Calculated properties

formula & case & functional & remark & result \\
\hline
tungsten substitution for titanium at the TiSi(001)/Si(111) interface & 1.95×10¹⁴ per cm² & HSE06 & an idealized interface; the same calculation in r2SCAN failed its lab check & change in n-type Schottky barrier height (doped − undoped) -0.13 eV \\
Sn(100) on ZnO(11−20) (wurtzite structure) & - & r²SCAN+rVV10 & this method failed a lab check: a work of adhesion's change between two substrates & ideal work of separation 0.89 J/m²; effective work of adhesion min(W_sep, 2γ_metal) 0.89 J/m² \\
amorphous SiO₂/largely crystalline HfO₂ with a mixed oxide layer of 75% Ho and 25% Ge & - & r²SCAN & a learned potential made the glass & V_th shift -0.332 V; thickness gain 2.539 Å; energy per cation with respect to the bulk crystalline oxide 0.047 eV \\
Cu as an interstitial at the interface of SiO2 on Si(001), graded model & 1.69×10¹⁴ per cm² & r²SCAN & an idealized interface; this method failed its lab check & ΔE_seg (bulk Si → interface) 0.01 eV \\
I41/amd Mo2N(001) on P4/nmm SrTiN2(001) & - & r²SCAN+rVV10 with HSE06 band edges & this method failed a lab check: a barrier's change between two metals on one substrate & Schottky barrier height for electrons 0.12 eV; Schottky barrier height for holes 1.80 eV \\
substitutional Al at the SiO₂/Si(110) interface, Si site, abrupt interface model & 1.59×10¹⁴ per cm² & r²SCAN & includes band bending; an idealized interface; this method failed its lab check & ΔV_dopant (electron energy, SiO₂ − Si) 0.24 eV \\
Hf3Mn on amorphous HfO2 & - & r²SCAN with HSE06 band edges & a learned potential made the glass; doubtful & Schottky barrier height for holes 4.319 eV \\
Fd-3m TiW(110) [bcc (110)] on F-43m ZnSe(110) & - & r²SCAN+rVV10 with HSE06 band edges & this method failed a lab check: a barrier's change between two metals on one substrate & Schottky barrier height for electrons 0.34 eV; Schottky barrier height for holes 2.01 eV \\